DFT results

crystal  system  theory  remark  result
CH3CCH* → CH2CCH* + H* on the Al-terminated NiAl(100) surface  -  rev-vdW-DF2  not checked against measurements  reaction energy at infinite separation of the adsorbed species -0.24 eV
uncovered Ir(111) surface  reaction OMe* → H2C=O* + H* (ligand's decomposition on a metal; following MeOH → OMe* + H), A = 1.02 nm² per surface cell  RPBE//r²SCAN+rVV10  not checked against measurements  reaction energy ΔE 0.01 eV; ΔEr (product at best site found) -0.07 eV
bare W(110)  reaction Ti(NMe2)3* → Ti(NMe2)2* + NMe2* (further dissociation; following Ti(NMe2)4 → Ti(NMe2)3* + NMe2*; the grafted Ti is bonded to four W of the surface), 1.13 nm² cell  rev-vdW-DF2//r²SCAN+rVV10  not checked against measurements  reaction energy ΔE -0.12 eV
WO3 (amorphous)  reaction W-O + H2 → W-H + H-O of one molecule with one W-O bond, for one representative 1.83 Å W–O bond, attacked W coordinated by 6 O, leaving O by 2 W, W–O–W angle 112°  rev-vdW-DF2 on r²SCAN+rVV10 geometries  the same calculation in r2SCAN+rVV10 missed its lab check on reaction energies; a learned potential made the glass; its cells are open ones, with large voids; the search is unsure in glasses with a metal; reducing the cations instead may be far more favourable; the attacked bond doesn't fully break  overall reaction energy from the free gas molecule and guest-free glass to the product (negative if downhill) 0.88 eV
surface reaction CH3OH* → CH3* + OH* on Ru(10-15) precovered with 1.8 (Cp)/nm²  in-plane cell area 1.69 nm²  optB88-vdW//rev-vdW-DF2  not checked against measurements  reaction energy at infinite separation of the adsorbed species -1.55 eV
HfHF* → HfH* + F* on Hf/N-terminated HfN(100)  -  r²SCAN+rVV10//rev-vdW-DF2  this method puts whole depositions too far uphill  reaction energy at infinite separation of the adsorbed species 0.76 eV
reaction Al(N(CH3)2)2(iPr-amd)* → Al(N(CH3)2)(iPr-amd)* + N(CH3)2* on Al/Cu-terminated θ-CuAl2(101)  iPr-amd: N,N'-diisopropylacetamidinate  RPBE//rev-vdW-DF2  this method puts whole depositions too far uphill  reaction energy at infinite separation of the adsorbed species -0.83 eV
amorphous ZnSnO3  reaction Zn-O + H2 → Zn-H + H-O of one molecule with one Zn-O bond, at one 2 Å bond picked for a low transition state, with the attacked Zn bonded to 4 O, and the leaving O to 1 Zn and 2 Sn at angles of 102° and 117° to the bond  PBE0-D3(BJ) on r²SCAN+rVV10 geometries  the same calculation in r2SCAN+rVV10 missed its lab check on reaction energies; a learned potential made the glass; other bonds change too; the search is unsure in glasses with a metal; reducing the cations instead may be far more favourable  overall reaction energy from the free gas molecule and guest-free glass to the product (negative if downhill) 0.44 eV